DFT results

Q: What does HISS give for a vacancy on the Si site with added H near the HfSiO4/Si(001) interface (3.1 Å into the silicon from its upper (001) interface with HfSiO4 (interface 1)) (remark: one site in one model; includes a wider rearrangement of the stack; the same calculation in HSE06 missed its lab check)?
A: The thermodynamic transition level ε(0/-1) relative to the Si valence band maximum is 1.04 eV.